Computed values

We ran r²SCAN+rVV10 on a freestanding (010)-oriented HfO2 thin film 6 cation layers thick, cut from the ferroelectric orthorhombic Pca2_1 phase (P ∥ c, 2 × (O → 2 F) per face, 26 Å² cell) (remark: the same calculation in HSE06 missed its lab check; the k-mesh can miss a band edge) and found that its average bulk-referenced IP of the two surfaces is 7.68 eV.

When an isolated slab with 8 metal-atom layers built from bulk P21/c ZrO2 in the (-101) orientation (oxygen replaced with nitrogen on both faces, 1 × (3 out, 2 in) per face per 35 Å² cell) is calculated with HSE06 on r²SCAN+rVV10 geometries (remark: not checked against measurements; the k-mesh can miss a band edge), the ionisation energy (mean of both faces) is 6.94 eV, the electron affinity averaged over both surfaces is 2.17 eV and the computed energy gap (counting any surface states) is 4.76 eV.

When a free-standing (010) film of 6 cation layers cut from monoclinic (P21/c) Hf0.5Zr0.5O2 (Hf and Zr in alternate planes, with 1 × (O added as a peroxide) on each face per 27 Å² cell) is calculated with r²SCAN+rVV10 (remark: the same calculation in HSE06 missed its lab check; the k-mesh can miss a band edge), the average bulk-referenced IP of the two surfaces is 8.12 eV.